{"formula": "bare (10-10) facet of GaN", "case": "etch step *GaCl + Cl2(g) → *GaCl-Cl + Cl (on 1 N) (Cl2 splitting its Cl-Cl bond; once the site has reacted with 1 Cl2), surface area of 0.99 nm² per cell", "xc": "r²SCAN+rVV10", "remark": "the saddle covers only a later part of the step", "Ga-Cl separation at the saddle point (bond formed in the reaction) [Å]": 2.50, "r‡(Cl-Cl), bond cleaved in the reaction [Å]": 3.47, "lower bound on ν‡, the imaginary frequency at the saddle point [cm^-1]": 51}